| Formula | Space group | Case | Functional | Remark | Result |
|---|---|---|---|---|---|
| NbBr5 adsorbed on Si-terminated NbSi2(10-12) precovered with 7.8 Cl per nm² | - | 1.53 nm² cell | RPBE//rev-vdW-DF2 | the same calculation in rev-vdW-DF2 missed its lab check on clean surfaces; the surface itself rearranges; an adsorbed state may be short-lived; it may split as it lands; the layer has a lower arrangement that the search missed; it binds differently on the clean surface | change in adsorption energy from the clean surface (positive if weaker) 1.40 eV |
| 4H-silicon carbide | - | Al-Al pair (Al_Si–Al_Si), 4H polytype, charge -1, spin 1/2, on the hexagonal site of Si and the hexagonal site of Si, about Cs symmetry, nucleus: Al with 4 C at 1.96 to 2.01 Å, part of the defect, 2.0 Å from the atom with the most spin, mean of 2 alike | hybrid DFT (HSE06) | - | quadrupole coupling eQVzz/h of ²⁷Al 8.14 MHz; field-gradient asymmetry η 0.28; net spin on the atom (in its Voronoi cell) 0.029 electrons; net s spin on the atom (in its PAW sphere) -0.003 electrons; net p spin on the atom (in its PAW sphere) 0.018 electrons; net d spin on the atom (in its PAW sphere) 0.012 electrons |
| AlN | P63mc | ordered alloy with Si on 1 of 8 N sites, wurtzite structure, neutral Al8N7Si cell of symmetry P3m1, in tension along [0001], other stresses relaxed | DFT (r2SCAN) | - | transverse strain (perpendicular to the load and to [2-1-10], at 10.6% tensile strain) -1.6 %; transverse strain (perpendicular to the load and to [2-1-10], at 11.2% tensile strain) -1.7 % |
| gas-phase ion-pair formation e⁻ + GeCl2(OiPr) → GeCl(OiPr)⁺ + Cl⁻ + e⁻ | - | - | CCSD(T)//ωB97X-D3(BJ) | not checked against measurements | thermochemical threshold energy at 0 K 7.74 eV |
| clean GaAs(001)-c(4×4)β, strained by −3.0% in its plane | - | neutral P atom on As's site, 1.20 nm² cell | rev-vdW-DF2//r2SCAN+rVV10 | r2SCAN+rVV10 missed its lab check | segregation energy from the eighth atomic layer to the top atomic layer (negative if favourable) 0.47 eV; segregation energy from the eighth atomic layer to the second atomic layer (a fourfold site next to two anions) (negative if favourable) 0.12 eV; segregation energy from the eighth atomic layer to the second atomic layer (a threefold site next to one anion) (negative if favourable) 0.30 eV; segregation energy from the eighth atomic layer to the fourth atomic layer (negative if favourable) -0.08 eV; segregation energy from the eighth atomic layer to the sixth atomic layer (negative if favourable) 0.01 eV |
| transition state of the gas-phase protolysis MgCp2 + HCl → MgCpCl + CpH | - | S = 0 pathway | ωB97X-D3(BJ) | - | H-C distance (forming bond) 1.90 Å; H-C Mayer bond order (forming bond) 0.10 |
| amorphous In-Ga-Zn oxide (In:Ga:Zn = 2:1:2) | - | O atom (bonded to 1 In, 1 Ga and 1 Zn; to 1 In, 1 Ga and 2 Zn without the defect; 3.64 Å from the defect) at interstitial H (charge -1; as a hydroxyl; nearest metals Zn at 2.6 Å, Zn at 2.7 Å, In at 2.7 Å, Ga at 3.0 Å and Zn at 3.2 Å) | DFT (r2SCAN) | not checked against measurements; a learned potential made the glass; it may ionize in a larger cell; metals trap two of the electrons, and in HSE06 such forms are almost never as stable as charge +1; includes a lasting rearrangement of the glass; without the cell's charged background, about 0.2 eV higher per unit of positive charge; with the core hole its sign may differ | initial-state O 1s binding-energy shift (relative to its element's mean in the defect-free film) 0.01 eV; initial-state O 1s binding-energy shift (relative to the same atom without the defect) -0.38 eV |
| interstitial B at the metastable form of the coincidence interface of Si-terminated NiSi2(111) with N-terminated TiN(111) | - | one solute atom per 0.88 nm², matched at 7:12 surface cells, rotated by 10.9°, TiN strained by -2.8% and -2.8% | DFT (r2SCAN) | this method missed its lab check; an idealized interface, with no sites tried inside the TiN; the clean interface may be only metastable; the conductor would break within itself first; the fracture surfaces are metastable | Rice-Wang change in the work of separation per solute atom (negative if embrittling) (solute on the NiSi2 fracture surface) 0.35 eV; change in the work of separation per area (solute on the NiSi2 fracture surface) 0.06 J/m² |
| Si(111) with one chemisorbed hydrogen atom on every atop site | - | one impact of a neutral 25 eV Ar atom, normal incidence, impact parameter 1.72 Å to H (1.5 Å above the top) and 1.72 Å to Si (at the top), slab at 0 K, depths below the host's highest atom, negative above it | r2SCAN molecular dynamics | one trajectory, not a mean | distance from the projectile to its nearest atom (at 1.2 fs) 2.97 Å; distance from the projectile to its nearest atom (at 7.1 fs) 2.49 Å; distance from the projectile to its nearest atom (at 13 fs) 2.15 Å; distance from the projectile to its nearest atom (at 19 fs) 2.17 Å; distance from the projectile to its nearest atom (at 25.1 fs) 2.26 Å; distance from the projectile to its nearest atom (at 31.4 fs) 2.06 Å |
| monoclinic gallium(III) oxide | - | S-Li pair (S_O–Li_Ga), defect charge -1, electron spin 1/2, Ga site with 4 bonds to O averaging 1.84 Å plus O site with 3 bonds to Ga averaging 1.91 Å, symmetry close to Cs | r2SCAN on HSE06 geometries | this charge is never the stable one | net spin on all the Ga atoms -0.01 electrons; net spin on all the Li atoms 0.01 electrons; net spin on all the O atoms 0.30 electrons; net spin on all the S atoms 0.70 electrons |
| a-Ga-Zn-O (cation ratio Ga:Zn = 1:1) | - | O atom (neighbours Ga at 1.93 Å (which has 5 O), Ga at 1.95 Å (4 O), Zn at 2.01 Å (4 O), Zn at 2.22 Å (4 O); 2.64 Å from the defect) at an O vacancy (charge 0; the missing O was bonded to 1 Ga and 3 Zn; nearest metals Zn at 1.4 Å, Zn at 1.8 Å, Zn at 2.1 Å, Ga at 2.2 Å and Ga at 3.5 Å), broadened by 1 eV, energy scale aligned to the experimental peak of ZnO | LAK with a full core hole on r2SCAN geometries | not checked against measurements; a learned potential made the glass | peak cross-section of the O K-edge absorption (1st of 3 peaks) 1.14 Mb; peak cross-section of the O K-edge absorption (2nd of 3 peaks) 0.56 Mb; peak cross-section of the O K-edge absorption (3rd of 3 peaks) 0.74 Mb |
| substrate-free 1L-WSi2N4 with one adsorbed H atom | - | - | r2SCAN+rVV10 | not checked against measurements | binding energy of the free neutral atom to the sheet (positive if bound) 0.76 eV |
| bare Ir(111) | - | band of the symmetric C-H stretch of CH2 bonded to C and Zn (one mode per cell) at the reacting site after the step ZnEt2 → ZnEt* + Et*, 1.0 nm² cell | DFT-PBEsol | not checked against measurements; the product may have lower forms | infrared intensity (per cell, field normal to the surface) 0.2 km/mol |
| a-In-Ga-O (cation ratio In:Ga = 1:5) | - | O atom (bonded to 3 Ga at 1.84 to 1.91 Å), sample 5, generated by quenching, no defect introduced | LAK on r2SCAN geometries | such values missed their lab check; a learned potential made the glass | quadrupole coupling C_Q of ¹⁷O 3.46 MHz |
| TS of the protolysis TiBr4(g) + CH3C(O)OH(g) → Ti(CH3C(O)O)Br3(g) + HBr(g) | - | S = 0 pathway | ωB97X-D3(BJ) | - | Ti-Br distance (breaking bond) 3.23 Å; Ti-Br Mayer bond order (breaking bond) 0.20; H-O distance (breaking bond) 1.83 Å; H-O Mayer bond order (breaking bond) 0.08; Ti-O distance (forming bond) 1.79 Å; Ti-O Mayer bond order (forming bond) 0.91 |
| α-cristobalite SiO2(101) surface with 4.9 single silanol groups per nm² | - | band of the antisymmetric deformation of CH3 bonded to Al (6 modes per cell) at the reacting site after the step O-SiMe3* + [AlMe2(OiPr)]2 → O-Al2Me3(OiPr)2* + SiMe4 (earlier: SiMe3(NMe2) binds at O-H and loses NMe2 as HNMe2), 1.6 nm² supercell | r2SCAN+rVV10 | such values missed their lab check in r2SCAN+rVV10; the product may have lower forms | harmonic wavenumber of the band's lowest mode 1435 cm-1; harmonic wavenumber of the band's highest mode 1457 cm-1 |
| CH3CO adsorbed on Al/Ru-terminated RuAl(110) | - | - | r2SCAN+rVV10//rev-vdW-DF2 | the same calculation in rev-vdW-DF2 missed its lab check; the slab's lower magnetic state isn't used | formation energy (against CH4(g), H2O(g) and H2(g)) 1.17 eV |
| rhenium (Re) | #194 | freestanding 1.05-nm-thick (10-11)-oriented thin film, 10 atomic layers, Re termination top and bottom, bulk-truncated d12 = 0.35 Å | RPBE on rescaled r2SCAN geometries | not checked against measurements | excess energy over the bulk crystal (0 K) 0.552 eV/atom; excess energy per nominal surface area (0 K) 3.11 J/m² |
| interstitial H near the interface of amorphous La2O3 on amorphous HfO2 | - | 6.3 Å into the amorphous La2O3 from interface 2, bonded to 1 O at charge +1, bonded to 4 La at charge -1, Fermi level at the VBM of amorphous La2O3, against H2 molecules | hybrid DFT (HSE06) | one site in one model; not checked against measurements | formation energy (charge +1) -3.25 eV |
| a-In-Zn-O (cation ratio In:Zn = 1:3) | - | Zn atom (with a share of the trapped electrons; neighbours O at 2.01, 2.02 and 2.04 Å; nearest metal Zn at 2.45 Å; 3.51 Å from the defect) at interstitial H (charge -1; as a hydroxyl; nearest metals Zn at 2.5 Å, Zn at 2.6 Å, Zn at 2.7 Å, Zn at 2.7 Å and Zn at 2.8 Å) | LAK on r2SCAN geometries | such values missed their lab check; a learned potential made the glass; it may ionize in a larger cell; metals trap two of the electrons, and in HSE06 such forms are almost never as stable as charge +1; includes a lasting rearrangement of the glass | quadrupole coupling C_Q of ⁶⁷Zn 19.2 MHz; field-gradient asymmetry η 0.57 |
| step NiHCl* + H* → NiCl* + H2* on NiAl(100) with Al termination | - | - | optB88-vdW//rev-vdW-DF2 | this method puts whole depositions too far uphill | reaction energy (each species adsorbed separately) 1.21 eV |
| In-Ga-Zn oxide (amorphous, 2:1:3 metal atomic ratio) | - | O atom (neighbours Zn at 1.90 Å (which has 4 O), Zn at 1.99 Å (5 O), In at 2.18 Å (5 O), Ga at 2.19 Å (5 O)), quenched, defect-free, sample ID 2, 1 eV broadening applied, energy calibrant: measured ZnO peak | r2SCAN with a full core hole | such values missed their lab check; a learned potential made the glass | onset of the O K-edge absorption (where the cross-section reaches 0.25 Mb) 531.88 eV; centroid of the O K-edge absorption (over 528 to 548 eV) 538.67 eV; peak energy of the O K-edge absorption (1st of 2 peaks) 533.7 eV; peak energy of the O K-edge absorption (2nd of 2 peaks) 538.8 eV |
| C-O bond scission in adsorbed CO to give C* + O* on Hf/N-terminated HfN(100) | - | - | rev-vdW-DF2 | the barrier may be too low, as DFT didn't follow the whole path | C-O distance in the transition state (breaking bond) 2.00 Å; magnitude of the transition state's imaginary frequency (rigid slab) 241 cm-1; net Bader charge on the adsorbate in the transition state -1.35 e; zero-point correction to the forward barrier -0.04 eV |
| reaction Al(acac)I* → AlI* + acac* on Al/Cu-terminated η2-CuAl(001) (axes b < c < a) | - | acac: acetylacetonate | rev-vdW-DF2 | - | Al-O distance in the transition state (breaking bond) 3.35 Å; magnitude of the transition state's imaginary frequency (rigid slab) 9 cm-1; zero-point correction to the forward barrier -0.02 eV |